{"formula": "Al4HfTiO10", "sg": "Amm2, #38", "xc": "r²SCAN+D3(BJ)", "remark": "doubtful: the cell and its end members may not have kept one structure", "mixing energy relative to Al2TiO5 and Al2HfO5 in the Cmcm structure [meV/atom]": 3.067}